Computed values

When Fm-3m Cs2PbCl6(110) on Fd-3m Si(110), fit 2 is calculated with r2SCAN+rVV10, the work of interfacial separation is 1.29 J/m2, the d_min (film–substrate) is 2.10 Å and the interface dipole (ID) is 1.03 eV.

We ran r2SCAN+rVV10 with HSE06 band edges on InSe(0001) (P-6m2) with a trigonal Li2CeP2(0001) overlayer and found that its valence band lineup (film measured from the substrate) is 1.20 eV and its conduction band lineup (film measured from the substrate) is 1.53 eV.

When P63/mmc BN(0001) on F-43m ScNiSb(110), fit 2 is calculated with r2SCAN+rVV10, the work of interfacial separation is 0.361 J/m2, the d_min (film–substrate) is 3.31 Å and the interface dipole (ID) is -0.676 eV.

We ran r2SCAN+rVV10 on the W(110) (Im-3m)/orthorhombic ZrPtGe(100) interface, lattice match 2 and found that its work of interfacial separation is 4.18 J/m2, its d_min (film–substrate) is 2.71 Å and its work function difference (film minus the substrate) is 1.38 eV.

We ran r2SCAN+rVV10 with HSE06 band edges on cubic Nb3Te(100) on top of orthorhombic Y3TaO7(010) (remark: this method failed a lab check: a barrier's change between two metals on one substrate) and found that its Schottky barrier height for electrons is 0.937 eV and its Schottky barrier height for holes is 4.13 eV.

We ran DFT-r2SCAN on a-Sr0.7Si0.3O1.3 in contact with GaN (remark: a learned potential made the glass) and found that its mass density of the insulator is 3.90 g/cc and its high-frequency dielectric constant of the insulator is 2.83.

We ran a dielectric-dependent hybrid+SOC on β-Al0.75In0.25GaO3/β-Al0.25Ga1.75O3 on β-Al0.25Ga1.75O3(010) and found that its conduction band lineup (second layer measured from the first layer) is -0.250 eV, its computed bandgap of the first layer is 5.58 eV and its computed bandgap of the second layer is 5.31 eV.

When InP/Hg0.0625Mg0.9375S0.6875Te0.3125 grown on InP(110) is calculated with HSE06+SOC (remark: this method failed a lab check: barrier for electrons), the conduction band lineup (second layer measured from the first layer) is 0.568 eV.

We ran r2SCAN+rVV10 with HSE06 band edges on GaGeTe on MoSeS (remark: this method failed a lab check: barrier for holes) and found that its valence band lineup (bottom layer measured from the top layer) is -0.893 eV.

We ran r2SCAN+rVV10 on the tetragonal Zr2Ni(110)/cubic Au(111) interface and found that its work of interfacial separation is 3.81 J/m2, its d_min (film–substrate) is 2.71 Å and its work function difference (film minus the substrate) is -1.75 eV.

We ran r2SCAN+rVV10 on Pm-3n V3Ge(100) on P-3m1 Nd2O3(0001), fit 2 and found that its d_min (film–substrate) is 1.85 Å and its interface dipole (ID) is 1.43 eV.

When In0.0625Al0.4375Ga0.5N/Ga0.9375In0.0625N grown on GaN(0001) is calculated with HSE06+SOC (remark: this method failed a lab check: barrier for holes), the valence band lineup (first layer measured from the second layer) is -0.375 eV.

We ran r2SCAN+rVV10 on a MoTeSe/Bi2Te3 heterobilayer and found that its binding energy E_b is 15.5 meV/Å², its van der Waals gap is 3.54 Å and its interfacial dipole shift is 0.0160 eV.

We ran r2SCAN+rVV10 on the hexagonal Ho(0001)/triclinic CaGe2O5(10-1) interface, lattice match 2 and found that its d_min (film–substrate) is 2.11 Å and its interface dipole (ID) is -2.00 eV.

When cubic AlSb(110) with a cubic YNiBi(110) overlayer is calculated with r2SCAN+rVV10 with HSE06 band edges, the valence band lineup (film measured from the substrate) is 1.09 eV and the conduction band lineup (film measured from the substrate) is -0.250 eV.

We ran HSE06+SOC on Ge/Al0.1875Ga0.8125As0.75Sb0.25 grown on GaAs(110) and found that its valence band lineup (first layer measured from the second layer) is 0.296 eV, its computed bandgap of the first layer is 0.711 eV and its computed bandgap of the second layer is 1.20 eV.

We ran HSE06+SOC on Al0.4375In0.5625P/GaAs grown on Al0.0625Ga0.9375As(001) and found that its conduction band lineup (second layer measured from the first layer) is -0.218 eV, its valence band lineup (first layer measured from the second layer) is -0.683 eV, its computed bandgap of the first layer is 2.20 eV and its computed bandgap of the second layer is 1.30 eV.

When orthorhombic FeAs2(101) with an orthorhombic Sr3As4(110) overlayer, lattice match 2 is calculated with r2SCAN+rVV10 with HSE06 band edges, the valence band lineup (film measured from the substrate) is -0.155 eV and the conduction band lineup (film measured from the substrate) is -0.348 eV.

We ran r2SCAN+rVV10 with HSE06 band edges on triclinic In4Sn3O12(001) with a rhombohedral Al2O3(0001) overlayer and found that its valence band lineup (film measured from the substrate) is 1.63 eV and its conduction band lineup (film measured from the substrate) is 7.05 eV.

When Pnma CoB(210) on P6/mmm NbAu2(11-20) is calculated with r2SCAN+rVV10, the work of interfacial separation is 3.96 J/m2, the d_min (film–substrate) is 2.15 Å and the work function difference (film minus the substrate) is 0.230 eV.

When the cubic ZnGa2O4(111)/tetragonal YPO4(110) interface is calculated with r2SCAN+rVV10, the work of interfacial separation is 1.32 J/m2, the d_min (film–substrate) is 1.88 Å and the interface dipole (ID) is 0.0120 eV.

When P63/mmc Tb(10-10) on P-4m2 Ga2AsP(001) [zincblende (100)] is calculated with r2SCAN+rVV10, the d_min (film–substrate) is 2.76 Å and the interface dipole (ID) is -0.719 eV.

When the orthorhombic Pt3Ge2(001)/tetragonal CaCrO4(100) interface is calculated with r2SCAN+rVV10 (remark: this method failed a lab check: work of separation), the work of interfacial separation is 0.559 J/m2.

When Ga2O3(01−12) (corundum type) with a Pd(111) overlayer is calculated with r2SCAN+rVV10, the interlayer distance at the interface is 2.06 Å.

We ran r2SCAN+rVV10 on the TiSi2(111) (Fddd)/cubic Na2Te(111) interface (remark: this method failed a lab check: work of separation) and found that its work of interfacial separation is 0.470 J/m2.

When the hexagonal NbAu2(10-10)/rhombohedral InGaZnO4(11-20) interface is calculated with r2SCAN+rVV10, the d_min (film–substrate) is 1.89 Å and the interface dipole (ID) is 0.123 eV.

When P213 CoSi(111) on Fm-3m UN2(111) is calculated with r2SCAN+rVV10, the d_min (film–substrate) is 1.82 Å and the interface dipole (ID) is -0.0368 eV.

When cubic TiN(100) on top of cubic Cs2GeF6(110) is calculated with r2SCAN+rVV10 with HSE06 band edges (remark: this method failed a lab check: a barrier's change between two metals on one substrate), the Schottky barrier height for electrons is 0.858 eV and the Schottky barrier height for holes is 7.94 eV.

When the cubic NdSb(100)/cubic TiN(100) interface is calculated with r2SCAN+rVV10, the work of interfacial separation is 0.924 J/m2, the d_min (film–substrate) is 2.91 Å and the work function difference (film minus the substrate) is 1.13 eV.

We ran DFT-r2SCAN on hexagonal Y4GaN3 (space group P63/mmc) and found that its net magnetic moment μ is 0.00 μ_B/atom.

When the cubic GaN(110)/cubic MgSe2(110) interface, lattice match 2 is calculated with r2SCAN+rVV10, the work of interfacial separation is 1.06 J/m2, the d_min (film–substrate) is 2.01 Å and the interface dipole (ID) is -0.0699 eV.

We ran r2SCAN+rVV10 on the tetragonal TiAlN2(001) [rock salt (100)]/monoclinic ScNbO4(110) interface and found that its d_min (film–substrate) is 1.86 Å and its interface dipole (ID) is -2.29 eV.